DFT results

Formula	Space group	System	Method	Remark	Result
Sr$_{2}$PdAu	P2$_{1}$/m, monoclinic	-	DFT (r2SCAN)	-	density 7.01 g cm⁻³; energy relative to competing phases -14 meV per atom; atomisation energy per atom 3.51 eV per atom; Fermi-level density of states 0.39 per eV per atom
Ba$_{3}$(BO$_{3}$)As	P6$_{3}$/mmc, hexagonal	(10$\bar{1}$3) surface	r2SCAN+rVV10	may be polar	surface energy γ 1.0 J m-2
CaNd$_{8}$S$_{9}$F$_{8}$	I4/mmm, tetragonal	-	DFT (r2SCAN)	-	density 5.63 g cm⁻³; energy relative to competing phases 24 meV per atom
RhAuZn2	P4/mmm	(111) surface	RPBE	on (111), nearest to Rh	dissociative chemisorption energy of CH$_{4}$ with fragments on neighbouring sites at the RPBE level 0.95 eV
TiAs	P6$_{3}$/mmc, hexagonal	-	DFT (r2SCAN)	-	enthalpy of formation -1.1 eV per atom
MgIr$_{2}$B$_{2}$	Fddd, orthorhombic	-	DFT (r2SCAN)	-	density 10.44 g cm⁻³; energy relative to competing phases -12 meV per atom; atomisation energy per atom 6.16 eV per atom; Fermi-level density of states 0.08 per eV per atom
LaNi$_{2}$	P6/mmm, hexagonal	-	DFT-PBE	-	density 7.31 g cm⁻³; energy relative to competing phases 19 meV per atom; atomisation energy per atom 4.90 eV per atom; Fermi-level density of states 1.30 per eV per atom
Li$_{2}$TeO$_{4}$	P$\bar{1}$, triclinic	-	DFT (r2SCAN)	-	net magnetic moment μ 0.0 μB per atom
TiAs$_{2}$	Pnnm, orthorhombic	(110) surface	DFT (r2SCAN)	-	vacuum work function 4.8 eV
Pt3Tl	Pm-3m	-	r2SCAN+rVV10	-	V/N 17 Å³/atom
BeNiF$_{6}$	Pbca, orthorhombic	-	hybrid DFT (HSE06)	-	computed E$_{gap}$ 3.8 eV
ScGeSbO6	P321	-	NEVPT2	-	⁴A2→⁴T2 transition energy of Cr³⁺ 1.72 eV; position of the Cr³⁺ ⁴T_1(⁴F) absorption band 2.68 eV
RbCu$_{5}$S$_{3}$	P1, triclinic	no spin	DFT (r2SCAN)	-	V/N 18 Å³/atom
PdSnF$_{8}$	C2/m, monoclinic	-	r2SCAN+rVV10	-	net magnetic moment μ 0.0 μB per atom
Sr$_{2}$H$_{3}$Br	P$\bar{3}$m1, trigonal	-	DFT (r2SCAN)	-	V/N 18 Å³/atom
Ti$_{3}$Pt	Pm$\bar{3}$n, cubic	-	r2SCAN+rVV10	-	enthalpy of formation -0.7 eV per atom